{"compound": "monoclinic Pb₃S₅Zn₂(010)", "space_group": "C2/m", "system": "8.2 Å thin film", "method": "HSEsol+SOC", "ionization potential [eV]": 5.51}
{"compound": "monoclinic ordered Sc₀.₈₇₅Al₀.₁₂₅N", "space_group": "P2/m", "system": "As(N) defect (site 3 of 4), 1 in every 16 substituted", "method": "r2SCAN meta-GGA", "remark": "doubtful: a reported test of magnetic order or of stability may not show what is said of it", "substitution energy [eV]": 5.03}
{"compound": "cubic GaIrRhZn(110)", "space_group": "F4̄3m", "system": "6.3 Å thin film", "method": "v2-sregTM", "work function [eV]": 4.88}
{"compound": "monoclinic BrHORb₂(010)", "space_group": "P2₁/m", "system": "4.4 Å thin film", "method": "DFT-LDA", "electron affinity [eV]": 1.89}
{"compound": "orthorhombic Rh₂Ta(010)", "space_group": "Cmmm", "system": "17.9 Å thin film", "method": "optB88-vdW", "surface energy [J/m2]": 2.90}
{"compound": "AuBi", "system": "thin (001)-oriented layer, ~12 Å thick, outermost Au replaced by Cu", "method": "HSE06 hybrid DFT", "density of states within about 0.2 eV of the Fermi level [states/eV per atom]": 0.321}
{"compound": "tetragonal MgTiZn(001)", "space_group": "P4/nmm", "system": "10.3 Å thin film", "method": "HSE06 hybrid DFT", "work function [eV]": 3.70}
{"compound": "Ti2VSn", "space_group": "P4/mmm", "method": "HSE03", "calculated band gap [eV]": 0.00}
{"compound": "hexagonal BaO(101̄0)", "space_group": "P6₃/mmc", "system": "11.7 Å thin film", "method": "HSE06 hybrid DFT", "calculated band gap [eV]": 2.64, "lab value": "bulk BaO (Fm-3m): band gap = 4.2 eV (single crystal)"}
{"compound": "cubic FeNi₄Zr", "space_group": "F4̄3m", "system": "Pt(Ni) defect, 1 in every 16 substituted", "method": "r2SCAN+rVV10", "substitution energy [eV]": -0.63}
{"compound": "Mo2Si3C5", "space_group": "Imm2", "system": "(010) surface, 22.9 Å film", "method": "HSE12s", "work function [eV]": 5.19}
{"compound": "monoclinic Ag₂IrZn₅", "space_group": "C2/m", "system": "neutral Zn(Ag) defect, 32 atoms/cell", "method": "HSE06 hybrid DFT", "density of states within about 0.4 eV of the Fermi level [states/eV per atom]": 0.232}
{"compound": "Mo2GaC MAX phase", "space_group": "P63/mmc", "system": "Si substituting for Ga, 1 in 8", "method": "DFT (PBEsol)", "substitution energy [eV]": -0.11}
{"compound": "scheelite-type BaO₄W", "space_group": "I4₁/a", "system": "neutral V(W) defect, 24 atoms/cell", "method": "r2SCAN meta-GGA", "mean outward shift of the defect site's first shell of neighbours [Å]": -0.485, "largest shift of a host atom [Å]": 0.513}
{"compound": "tetragonal HfN₅NbZr₃", "space_group": "I4mm", "method": "DFT (PBEsol)", "lowest optical phonon at the zone centre (negative if imaginary) [cm⁻¹]": 95.10}
{"compound": "Sr2IrZn", "space_group": "R3m", "system": "neutral Ir vacancy, 28-atom cell, from the pure elements", "method": "r2SCAN meta-GGA", "formation energy [eV]": 0.91}
{"compound": "tetragonal Ag₈Au(110)", "space_group": "I4/mmm", "system": "12.2 Å thin film", "method": "DFT (PBEsol)", "surface energy [J/m2]": 1.16}
{"compound": "monoclinic Ca₆OSi₂", "space_group": "P2₁/c", "system": "Hf(Ca) defect (site 1 of 3), 1 in every 24 substituted", "method": "LC-ωPBE", "remark": "doubtful", "calculated widest gap near the Fermi level [eV]": 4.264, "calculated gap between filled and empty levels [eV]": 4.264}
{"compound": "Pt5Ag", "space_group": "P4/mmm", "system": "(110) surface, 9.8 Å film", "method": "DFT-LDA", "density of states within about 0.2 eV of the Fermi level [states/eV per atom]": 1.540}
{"compound": "AgBSe₂", "system": "thin (110)-oriented layer, around 8 Å in thickness, indices relative to the ordered structure's axes, outermost Se exchanged for Te", "method": "TM", "ionization potential [eV]": 5.16}
{"compound": "WMoTe4", "space_group": "Pmn21", "method": "rev-vdW-DF2", "density of states within about 0.4 eV of the Fermi level [states/eV per atom]": 0.318}
{"compound": "perovskite BiInO₃(010)", "space_group": "Pna2₁", "system": "11.3 Å thin film", "method": "PET-OMat-S (machine-learned potential)", "surface energy [J/m2]": 0.80}
{"compound": "monoclinic K₂PtTe₂", "space_group": "C2/m", "method": "vdW-DF-cx", "calculated widest gap near the Fermi level [eV]": 0.690, "calculated gap between filled and empty levels [eV]": 0.690}
{"compound": "tetradymite-type Bi2Te2Se", "space_group": "R-3m", "system": "Si substituting for Bi, 1 in 14", "method": "HSE06+D3(BJ)", "substitution energy [eV]": 1.47}
{"compound": "rhombohedral KNbO₃", "method": "mBEEF", "calculated widest gap near the Fermi level [eV]": 2.744, "calculated gap between filled and empty levels [eV]": 2.744}
{"compound": "Hg2Zn3SeS2Te2", "space_group": "Cm", "method": "DFT (PBEsol)", "formation energy [eV/atom]": -0.40}
{"compound": "tetragonal GaIn₂Zr(100)", "space_group": "I4/mmm", "system": "8.2 Å thin film", "method": "WC", "density of states within about 0.2 eV of the Fermi level [states/eV per atom]": 0.776}
{"compound": "orthorhombic Ag₃AsS₄", "space_group": "Pmn2₁", "system": "Re(As) defect, 1 in every 4 substituted", "method": "DD-r2SCANH", "calculated widest gap near the Fermi level [eV]": 1.259, "calculated gap between filled and empty levels [eV]": 1.259, "net spin moment of the cell [μB]": 2, "largest spin moment on one atom [μB]": 1.024}
{"compound": "orthorhombic CGeTi₃", "space_group": "Cmcm", "method": "DFT (PBEsol)", "elastic Debye temperature [K]": 603.6}
{"compound": "KBiTe2", "space_group": "R-3m", "method": "HISS", "calculated band gap [eV]": 1.78}
{"compound": "trigonal AsGaIn₂P₂(112̄0)", "space_group": "P3̄m1", "system": "9.5 Å thin film", "method": "AM05", "work function [eV]": 4.73}
{"compound": "monoclinic ordered Sn₀.₁₂₅Ge₀.₄₃₇₅Si₀.₄₃₇₅", "space_group": "Pm", "system": "Pb(Sn) defect (next to 3 Ge and 1 Si), 1 in every 4 substituted", "method": "HSE06 hybrid DFT", "remark": "doubtful: it includes the strain energy of another functional's geometry", "substitution energy [eV]": 0.69}